Calculated properties

an N vacancy near the interface of Al2O3 on GaN(0001), 0.9 Å into the GaN from interface 2, the N face, (000-1), of GaN against Al2O3 by TASK (remark: one site in one model; a lower state of another sort isn't counted; the same calculation in HSE06 missed its lab check) → transition level above valence band of GaN (+3/+1) 0.27 eV
CH2C/RhAl(110) adsorption system (Al/Rh-terminated, 15.8 Al/nm² preadsorbed), 1.01 nm² cell by rev-vdW-DF2 (remark: the surface itself rearranges) → shortest bond from adsorbate C to surface Al 1.98 Å, C-C bond length within the adsorbate 1.54 Å, C-H bond length within the adsorbate 1.10 Å
SiH2CH3 adsorbed on the Si-terminated CoSi2(111) surface pre-covered by 9.9 Cl nm⁻², 1.12 nm² cell by rev-vdW-DF2 (remark: the surface itself rearranges; the layer rearranges into a higher form than its reference, and a lower one may exist; an adsorbed state may be short-lived; the layer has a lower arrangement that the search missed; may include a further rebuilding of the surface) → shortest bond from adsorbate Si to surface Si 2.45 Å, C-H bond length within the adsorbate 1.10 Å, C-Si bond length within the adsorbate 1.88 Å, longest Si-H bond length within the adsorbate 1.49 Å
an As vacancy near the interface of Al2O3 on In0.5Ga0.5As(110), 3.1 Å into the In0.5Ga0.5As from interface 1, the upper (110) face of In0.5Ga0.5As against Al2O3, at a site bonded to 2 Ga + 2 In by DFT-HSE06 (remark: one site in one model) → net spin moment (charge state 0) 1 μB, shortest distance across the vacancy, Ga-In (charge state 0) 2.96 Å, largest Hirshfeld spin of one atom, on In (charge state 0) 0.24 μB
Ge in Fd-3m, substitutional In on the Ge site at the 90° Shockley partial dislocation, Burgers vector 1/6⟨112⟩, line along ⟨110⟩, glide plane (111), core structure: glide set, with the double-period reconstruction, one defect per 16.1 Å of line by DFT-r2SCAN (remark: this method missed its lab check in Si) → binding energy to the dislocation (positive if they attract, Fermi level 0.02 eV above the valence band) 0.61 eV, binding energy to the dislocation (positive if they attract, Fermi level 0.24 eV above the valence band) 0.61 eV
α-quartz SiO2(10-10) with 7.6 vicinal silanols per nm², reaction O-H* + AlMe3 → O-AlMe2* + CH4 (first ligand exchange), 1.31 nm² cell by ωB97M-V//r2SCAN+rVV10 with a CCSD(T) cluster correction (remark: not checked against measurements) → adsorption energy before reaction (negative if bound) -1.14 eV, reaction energy (from the separated reactants to the separated products) -2.84 eV, reaction energy (from the separated reactants to the adsorbed products, before desorption) -3.00 eV, desorption energy of the gaseous product 0.16 eV
the aqueous cleavage of the Si-N bond of Si(CH2SiH3)(OH)2-NHSiH3 (a cluster model of SiCN) by H3PO4 with H3O⁺, 3 further explicit waters, etchant at 1 mol/L, its parts already together, associative path by ωB97M-V/SMD//B3LYP-D4 (remark: this method missed its lab check; ωB97M-V's Si-N barriers are far below those from measured etch rates) → gas-phase electronic part of the Gibbs energy barrier at 25 °C -61.5 kJ/mol, continuum solvation part of the Gibbs energy barrier at 25 °C 11.7 kJ/mol, zero-point part of the Gibbs energy barrier at 25 °C 28.5 kJ/mol, thermal enthalpy part of the Gibbs energy barrier at 25 °C -6.6 kJ/mol, entropic (-TΔS) part of the Gibbs energy barrier at 25 °C 71.7 kJ/mol
ZnSe, vacancy-Li pair (V_Zn–Li_Zn), charge -1, Cs symmetry by HSE06 at r2SCAN's lattice → mean distance from Li to 3 Se neighbours (for the defect's Li, 64-site cell, one k-point) 2.461 Å
NbN in P-6m2, Ga diffusion via vacancies, on Nb's site, paired with a vacancy of Nb by PBEsol on r2SCAN geometries (remark: the same calculation in r2SCAN missed its lab check) → activation energy of diffusion at a fixed vacancy concentration 2.39 eV
monoclinic HfO2, N-Ta pair (N_i–Ta_Hf), charge 0, on the O site with 3 Hf at 2.04 to 2.14 Å, atom: O with 1 N at 1.49 Å, 1 Ta at 2.02 Å and 2 Hf at 2.18 to 2.67 Å, part of the defect by HSE06 ΔSCF on r2SCAN geometries (remark: such values missed their lab check) → core-level O 1s binding-energy shift (relative to the mean over O's sites in the perfect crystal) 1.39 eV
bond-breaking step that turns adsorbed SiHI into adsorbed SiH plus iodine adatom on Si/Ti-terminated Ti5Si3(0001) by rev-vdW-DF2 (remark: not checked against measurements; the program warned about an electronic state) → reaction energy (each species adsorbed separately) -1.07 eV
aqueous Si-B bond cleavage of SiF3-BH3⁻ (boron-doped silicon cluster model) by HF2⁻, 3 further explicit waters, etchant at 1 mol/L, associative path by ωB97M-V/SMD//B3LYP-D4 (remark: this method missed its lab check; continuum solvation is poor at so high a charge) → electronic energy of the reactant complex relative to the separated reactants -16.2 kJ/mol, electronic energy of the first transition state relative to the separated reactants (Si-F forms and H transfer) 6.0 kJ/mol, electronic energy of the first intermediate relative to the separated reactants (adduct) -1.0 kJ/mol, electronic energy of the second transition state relative to the separated reactants (H transfer) 50.7 kJ/mol, electronic energy of the second intermediate relative to the separated reactants (adduct) -52.2 kJ/mol, electronic energy of the third transition state relative to the separated reactants (Si-B breaks) -24.0 kJ/mol
gaseous Mn(OH), name: hydroxomanganese by binary-encounter-Bethe (BEB) theory on G0W0 levels//ωB97X-D3(BJ) (remark: not checked against measurements) → electron-impact ionization rate coefficient (Maxwellian electrons, kT = 2 eV) 4.9e-16 m³/s, electron-impact ionization rate coefficient (Maxwellian electrons, kT = 3 eV) 2.7e-15 m³/s, electron-impact ionization rate coefficient (Maxwellian electrons, kT = 5 eV) 1.3e-14 m³/s, electron-impact ionization rate coefficient (Maxwellian electrons, kT = 10 eV) 5.1e-14 m³/s
protolytic elimination of HCl from RhCl3 + H2O2 to form Rh(OOH)Cl2 in the gas phase by ωB97M-V//ωB97X-D3(BJ) (remark: this method missed its lab check on activation energies; the saddle lies below the separated products; a ground state's spin is unsure) → activation enthalpy at 298 K (from separated reactants, singlet path) -39.2 kJ/mol
polar o-HfO2 co-doped on the cation sublattice with Al (3.12%) and V (3.12%), stress-free, one quasi-random Hf30AlVO64 cell, uniform polarization reversal through the tetragonal structure by r2SCAN+rVV10 (remark: not checked against measurements; the tetragonal structure is distorted) → switching barrier 49.3 meV per formula unit, energy of the reversed state relative to the start, with the dopants left in place 2.1 meV per formula unit, spontaneous polarization (half the charge switched along c) 48.1 μC/cm²
amorphous 3:2:1 indium-gallium-zinc oxide, O atom (bonded to 1 In and 2 Ga; 2.71 Å from the defect) at an O vacancy with one H 2.3 Å away (charge -1; as H on metal; the missing O was bonded to 2 In and 2 Ga; the metals nearest to the vacant site are In at 1.8 Å, Ga at 2.2 Å, In at 2.4 Å, Ga at 2.4 Å and In at 2.8 Å) by DFT-r2SCAN (remark: not checked against measurements; a learned potential made the glass; metals trap two of the electrons, and in HSE06 such forms are almost never as stable as charge +1; without the cell's charged background, about 0.2 eV higher per unit of positive charge; with the core hole its sign may differ) → initial-state O 1s binding-energy shift (relative to its element's mean in the defect-free film) 0.15 eV, initial-state O 1s binding-energy shift (relative to the same atom without the defect) 0.27 eV
reactant complex of the gas-phase ligand exchange SiH2(CH3)(N(CH3)2) + AlH3 → SiH3N(CH3)2 + AlH2(CH3), singlet by ωB97X-D3(BJ) → Al-C distance (bond that the reaction forms) 3.48 Å, Al-C Mayer bond order (bond that the reaction forms) 0.00
gaseous Ca(allyl)2, name: bis(allyl)calcium by binary-encounter-Bethe (BEB) theory on G0W0 levels//ωB97X-D3(BJ) (remark: this method missed its lab check) → peak total electron-impact ionization cross section 20.6 Å²
wurtzite GaN in P63mc, Mn on Ga's site next to a vacancy of Ga, charge -3, spin 2, about Cs symmetry, nucleus: N with 1 Mn at 1.83 Å and 2 Ga at 1.87 Å, 1.83 Å from the atom with the most spin by DD-PBE0 on HSE06 geometries (remark: may be spin-contaminated) → isotropic ¹⁴N hyperfine coupling a 0.00 MHz, axial ¹⁴N hyperfine coupling b (A∥ = a + 2b) -4.03 MHz, quadrupole coupling eQVzz/h of ¹⁴N -1.86 MHz, net spin on the atom (in its Voronoi cell) -0.195 electrons
Si(100) 2×1 with both atoms of every dimer bearing one F, etch step (*Si)2(*SiF)GeF → the surface without it + GeF2(g) (GeF2 leaving, with its neighbour's F; Ge in place of the reacting Si atom), 1.18 nm² cell by r2SCAN+rVV10 (remark: this method missed its lab check on barriers; for the first to leave a perfect terrace; the products lie above the transition state; the saddle covers only part of the step) → activation barrier 2.08 eV
a 3-atom Zn cluster on Ir(111), lowest form found, unreacted with the surface by DFT-PBEsol (remark: the same calculation in r2SCAN+rVV10 missed its lab check) → binding energy per atom against isolated adatoms (positive if bound) 0.11 eV, energy to detach one atom as an isolated adatom 0.31 eV, energy per atom relative to the bulk metal -0.47 eV, binding energy per atom against free atoms (positive if bound) 2.05 eV
La2Hf2O7 in the amorphous state, reaction La-O + NH3 → La-NH2 + H-O of one molecule with one La-O bond, at one 2.55 Å bond picked as typical, with the attacked La bonded to 8 O, and the leaving O to 1 Hf and 3 La at angles of 101°, 111° and 115° to the bond by PBE0-D3(BJ) on r2SCAN+rVV10 geometries (remark: a learned potential made the glass) → calculated gap of the cell at Γ (before the molecule comes) 5.87 eV, calculated gap of the cell at Γ (with the molecule beside it, before it reacts) 5.86 eV
Ga2O3 in the amorphous state, Ga atom (bonded to 4 O; 3.85 Å from the defect) at an O vacancy (charge +2; the missing O was bonded to 3 Ga; nearest metals Ga at 2.1 Å, Ga at 2.2 Å, Ga at 3.0 Å, Ga at 3.1 Å and Ga at 3.3 Å) by HSE06 on r2SCAN geometries (remark: such values missed their lab check; a learned potential made the glass) → quadrupole coupling C_Q of ⁷¹Ga -22.1 MHz
F-modified Al(100) (12.6 F nm⁻² added to the bare surface), recoil ejection of Al from the surface, kick along the outward normal to the Al atom, which has 6 Al-F and 2 Al-Al bonds to the surface and lies 1.16 Å below the highest atom, 1.27 nm² cell at 0 K by PBEsol on r2SCAN geometries (remark: the same calculation in r2SCAN missed its lab check on differences between elements' cohesive energies) → frozen-atom removal energy (to take neutral Al far away with every atom frozen) 12.16 eV
clean NiO(100) surface, reaction NiCl2(PMe3)* + 2 H* (on O) → Ni vacancy holding 2 H + NiCl2(PMe3)(g) at a top Ni atom (originally bonded to 5 O), 1.38 nm² cell by ωB97M-V//r2SCAN+rVV10 (remark: not checked against measurements; a structure isn't fully relaxed; another spin state is close in energy) → desorption energy of the etch product 3.24 eV
NbC in Fm-3m, Na replacing Nb (Na_Nb) by DFT-r2SCAN (remark: not checked against measurements) → solution energy (against bulk Na and bulk Nb) 3.49 eV
pristine (010) facet of Pnma NiSi (smallest lattice constant b), surface Si atom (bonded to 4 Ni and Si, and to Pt of the adsorbate; 0.1 Å above the adsorbate-free surface's top heavy atom) beside reacted Pt(MeCp)Me3 (split into C2H6Pt (on Ni and Si), C6H7 (on Ni and Si) and CH3 (on Si)), coverage 0.89 per nm² by r2SCAN on r2SCAN+rVV10 geometries (remark: the thin slab distorts; the surface is metastable, as it has a lower form; other products may be lower) → Bader charge of Si (ground state) 0.54 e, Bader charge of Si (with the core hole, counting its charge) -0.35 e
Al3Ru2 in I4/mmm, Os2Al3-type structure, in shear on (110) along [1-10], other stresses relaxed by DFT-r2SCAN → strain energy (at 1.4% shear strain) 0.9 meV/atom, strain energy (at 3.5% shear strain) 5.7 meV/atom, strain energy (at 7% shear strain) 22.6 meV/atom, strain energy (at 10.5% shear strain) 50.7 meV/atom, strain energy (at 14% shear strain) 88.6 meV/atom, strain energy (at 17.5% shear strain) 134.2 meV/atom
corundum (Al2O3), La replacing Al (La_Al), net spin 2 μB at charge +2 and 1 μB at charge +1 by HISS (remark: this method missed its lab check) → transition level above valence band (+2/+1) 0.83 eV, transition level below conduction band (+2/+1) 8.61 eV
Rh in Fm-3m, decohesion at a (111) layer of gold atoms substituting for rhodium, 4.0 Au per nm² or 1 per 4 primitive cells of the plane, neutral cell, cut between atomic planes 2.19 Å apart by r2SCAN+rVV10 on r2SCAN geometries (remark: not checked against measurements; r2SCAN probably overstates the clean faces' magnetism) → relaxed work of separation (both faces together) 4.62 J/m²
TaSi2 in P6222 by PBEsol + non-self-consistent spin-orbit coupling on rescaled r2SCAN geometries (remark: not checked against measurements) → bulk ballistic conductance per area at 300 K (along [1-210]) 0.372 ×10¹⁵ S/m²
Si0.5Ge0.5(100)-(2×1), with one H on each dimer atom, then modified (added HF: 3.3 per nm²), recoil ejection of GeHSiF3 from the surface, kick along the outward normal to the group GeHSiF3 as a whole, which has 2 Ge-Ge bonds to the surface and whose Ge lies 3.13 Å below the highest atom, 1.22 nm² cell at 0 K by PBEsol on r2SCAN geometries (remark: not checked against measurements) → frozen-atom removal energy (to take neutral GeHSiF3 far away with every atom frozen) 4.19 eV